Simulation summary

formula	case	functional	⁶⁹Ga quadrupole coupling constant [MHz]	Voronoi spin population of the atom [electrons]
α-GaN	substitutional Tc on the Ga site, charge +1, spin 1/2, about Cs symmetry, nucleus: Ga with 4 N at 1.94 to 1.98 Å, 3.26 Å from the atom with the most spin	DD-PBE0 on HSE06 geometries	11.3	0.007